[B3LYP-D4/C-PCM] second transition state in the aqueous oxidation of the Si-Ge bond of Si(GeH3)(SiH3)(OH)-GeH3 (a cluster model of SiGe) by peracetic acid, 3 further explicit waters, etchant at 1 mol/L, multistep oxidation; at this point: Ge-O forms, Si-Ge breaks and O-O breaks: Si-Ge distance (bond to the leaving group) = 2.479 Å, magnitude of the imaginary frequency = 359 cm-1
[B3LYP-D4/C-PCM] third transition state (TS3) in the aqueous cleavage of the Si-Ge bond of Si(GeH3)(OH)F-GeH3, a cluster model of SiGe, by F⁻, 3 further explicit waters, etchant at 1 mol/L, associative path; at this point: H transfer: Si-Ge distance (bond to the leaving group) = 4.223 Å, magnitude of the imaginary frequency = 856 cm-1